Q: What does PBE give for Li₃As(111) surface (#221) (9.1-Å-thick slab) (remark: doubtful: it includes the strain energy of another functional's geometry)?
A: The surface energy per unit area is 0.46 J/m².